Simulation summary

Q: What does MACE-MPA-0 (machine-learned potential) give for the Pb<sub>Sc</sub> defect (next to 2 Se and 4 Te) in Ge<sub>2</sub>Sc<sub>2</sub>SeTe<sub>4</sub> (space group Cm) (site fraction 1/8)?
A: The substitutional energy is 2.16 eV.

Task: estimate the DFT-HSE06 result for CaO<sub>6</sub>PbTi<sub>2</sub> (space group Pmm2).
Answer: theoretical band gap 3.90 eV

Q: What does PET-OMat-S+D3(BJ) (machine-learned potential) give for As substituting for Sb (next to 2 Ga and 2 In) in InGaSb2 (space group P1) (1 in 18)?
A: The substitutional energy is -0.26 eV.

Q: What does DFT-PBE give for the Ge<sub>2</sub>Si<sub>4</sub>W<sub>3</sub> (010) surface (space group C2/m) (film thickness 6.8 Å)?
A: The E<sub>vac</sub> − E<sub>F</sub> is 4.21 eV.

Task: estimate the DFT-r2SCAN result for the (100) surface of Ba2PdO3 (space group Immm) (7.7 Å film) (remark: doubtful: so small a gap may close between the k-points).
Answer: theoretical band gap 0.03 eV

Q: What does PET-OMat-S (machine-learned potential) give for the Al<sub>3</sub>GaSb<sub>4</sub> (11-20) surface (space group R3m) (film thickness 6.5 Å)?
A: The surface energy per unit area is 0.53 J/m².

Task: estimate the DFT (LDA) result for the (11-20) surface of CdHgSeTe (space group P3m1) (4.4 Å film).
Answer: mean nearest-neighbor separation 2.588 Å, film thickness (nucleus to nucleus) 2.953 Å and smallest interatomic separation 2.542 Å

Q: What does DFT-r2SCAN give for the SeSnTi (11-20) surface (space group P3m1) (film thickness 5.0 Å)?
A: The DOS within ~0.2 eV of E<sub>F</sub> is 0.392 states/eV per atom.

Q: What does MACE-MPA-0+D3(BJ) (machine-learned potential) give for an atomically thin sheet of Br<sub>2</sub>Ni (space group R-3m) (1-layer slab)?
A: The enthalpy of formation is -0.56 eV per atom.

Q: What does DFT-r2SCAN give for TaNb2CN2 (space group Immm)?
A: The theoretical band gap is 0.00 eV.

Q: What does DFT-r2SCAN give for the Cl<sub>O</sub> defect (12-fold site) in La<sub>2</sub>O<sub>3</sub> (space group C2/m) (biaxial ε<sub>∥</sub> = -4.5% on (11-20), doping level 1/15) (remark: doubtful: it includes the strain energy of another functional's geometry)?
A: The substitutional energy is 3.96 eV.

Task: estimate the SevenNet-0 (machine-learned potential) result for the Ca<sub>Mg</sub> defect in Ge<sub>3</sub>Mg<sub>8</sub>Si (space group Pm-3m) (site fraction 1/16).
Answer: substitutional energy -0.40 eV

Q: What does DFT-PBE give for Ge<sub>2</sub>SiSn (space group C2/m)?
A: The smallest separation between two non-hydrogen atoms is 2.426 Å.

Q: What does CHGNet 0.3.0 (machine-learned potential) give for the (100) surface of NbCrN (space group P4/nmm) (7.5 Å film)?
A: The surface energy per unit area is 1.59 J/m².

Task: estimate the DFT-PBE result for As<sub>3</sub>Ga<sub>4</sub>P (space group P-43m).
Answer: shear modulus (VRH average) 43.15 GPa, Hill-averaged Young's modulus 105.9 GPa, mixing energy relative to GaAs and GaP in the F-43m structure 6.841 meV/atom, Poisson's ratio (Hill) 0.227, empirically predicted hardness H<sub>V</sub> 6.515 GPa and polycrystalline longitudinal sound velocity 5.030 km s⁻¹

Q: What does DFT-r2SCAN give for a neutral Zn-on-Mg antisite in MgZn3S2Se2 (space group P3m1) (32-atom cell)?
A: The average outward relaxation of the first-neighbor shell around the defect is -0.072 Å and the largest host-atom relaxation distance is 0.078 Å.

Task: estimate the DFT-PBEsol result for a (100)-oriented slab of BaIn<sub>4</sub> (thickness ~7 Å, Mg replacing the outermost In atoms).
Answer: mean nearest-neighbor separation 3.047 Å, thickness d from the bottommost to the topmost atom 5.295 Å and minimum distance d<sub>min</sub> from a substitution site to any atom in the rest of the slab 2.850 Å

Task: estimate the MACE-MPA-0 (machine-learned potential) result for the CoFeLi<sub>2</sub>O<sub>4</sub> (010) surface (space group C2/m) (film thickness 4.2 Å).
Answer: surface energy per unit area 1.37 J/m²

Task: estimate the rev-vdW-DF2 result for C<sub>5</sub>HfTa<sub>3</sub>W (space group Cm).
Answer: DOS within ~0.4 eV of E<sub>F</sub> 0.326 states/eV per atom

Task: estimate the PET-OMat-S+D3(BJ) (machine-learned potential) result for the v<sub>P</sub><sup>0</sup> defect (site 3 of 4) in AsGa<sub>3</sub>P<sub>2</sub> (space group P1) (24-atom cell, μ<sub>i</sub> = μ<sub>i</sub>(pure element)).
Answer: formation energy 3.29 eV

Q: What does PET-OMAD-S (machine-learned potential) give for YGa2AlN4 (space group P2/m)?
A: The enthalpy of formation is -0.75 eV per atom.

Q: What does DFT-PBEsol give for the (010) surface of CoNiSi2 (space group Pmc21) (5.8 Å film)?
A: The E<sub>vac</sub> − E<sub>F</sub> is 4.39 eV.

Task: estimate the rev-vdW-DF2 result for a sheet of FeC2N2S2 (space group C2/m) (2 layers).
Answer: DOS within ~0.2 eV of E<sub>F</sub> 0.449 states/eV per atom, DOS spin polarization near E<sub>F</sub> -86.59 % and max. atomic spin moment m<sub>s</sub> 3.373 μB

Q: What does RPBE give for As<sub>2</sub>MgSn (space group R3m) (remark: without LO-TO splitting)?
A: The ω<sub>max</sub>(Γ) is 298 cm⁻¹.